Computed values

When zinc-site tungsten (WZn) in GaInZnO4 in R3m (modeled as ordered, q = +4 defects at 1E20/cm³, no phonon scattering by electrons or holes) is calculated with PBEsol (partly with r²SCAN force constants) + T-matrix and Boltzmann transport (remark: the same calculation in r2SCAN missed its lab check on dopants that give free carriers; the defect's scattering is probably a little low; the real, disordered material conducts heat much less well), the mean phonon-defect scattering rate τ⁻¹ at 0.5 THz from the force-constant perturbation VK alone is 0.079 ns⁻¹, the mean phonon-defect scattering rate τ⁻¹ at 1 THz from the force-constant perturbation VK alone is 1.6 ns⁻¹ and the mean phonon-defect scattering rate τ⁻¹ at 2 THz from the force-constant perturbation VK alone is 100 ns⁻¹.
When gallium-site gold (AuGa) in beta-Ga2O3 (neutral defects on octahedrally coordinated Ga sites at 1×10²⁰ cm⁻³) is calculated with r²SCAN + T-matrix and Boltzmann transport (remark: this method missed its lab check), the mean phonon-defect scattering rate τ⁻¹ at 1.5 THz from the force-constant perturbation VK alone is 1.0 ns⁻¹, the mean phonon-defect scattering rate τ⁻¹ at 2 THz from the force-constant perturbation VK alone is 4.0 ns⁻¹, the mean phonon-defect scattering rate τ⁻¹ at 3 THz from the force-constant perturbation VK alone is 23 ns⁻¹, the mean phonon-defect scattering rate τ⁻¹ at 4 THz from the force-constant perturbation VK alone is 55 ns⁻¹ and the mean phonon-defect scattering rate τ⁻¹ at 6 THz from the force-constant perturbation VK alone is 66 ns⁻¹.